DFT results

Formula	Space group	System	Theory	Remark	Quadrupole coupling constant of ⁶⁷Zn [MHz]	N↑ − N↓ in the atom's Voronoi cell [electrons]
wurtzite ZnO	-	Ir_Zn center, charge +1, spin 1, about Cs symmetry, nucleus: Zn with 4 O at 1.96 to 1.99 Å, 3.19 Å from the atom with the most spin, mean of 2 alike	r²SCAN on HSE06 geometries	-	8.21	0.011
diamond cubic Si	Fd-3m	Zn on Si's site next to interstitial Li, charge 0, spin 1/2, about C1 symmetry, nucleus: Zn with 4 Si at 2.31 to 2.50 Å and 1 Li at 2.38 Å, part of the defect, 2.5 Å from the atom with the most spin	DD-PBE0 on HSE06 geometries	probably depends on the cell's size	26.1	0.073